Compound  Case  Functional  Remark  Length of the shortest hafnium–oxygen bond [Å]  d_max(Hf–O) [Å]  Bond length between surface Hf and adsorbate Cl [Å]
clean m-HfO2(001)  surface Hf atom (bonded to 6 O, and to Cl of the adsorbate; 1.1 Å below the adsorbate-free surface's top heavy atom) beside reacted TiCl4 (split into Cl3Ti (on Hf and O) and Cl (on Hf)), at a coverage of 0.95/nm²  r²SCAN+rVV10  the surface is metastable, as it has a lower form; other products may be lower  2.02  2.32  2.66